Simulation summary

| compound | symmetry | theory | result |
|---|---|---|---|
| ordered CsAuI0.5Cl2.5 | Pmm2, #25 | r2SCAN meta-GGA | enthalpy of formation -1.20 eV atom⁻¹ |
| La3FeSb6 | C2/m | r2SCAN meta-GGA | mass density 6.78 g/cm3; signed distance to the hull of all other phases (positive above) 38 meV per atom; cohesive energy of the solid 4.07 eV atom⁻¹; DOS(EF) 0.29 per eV per atom |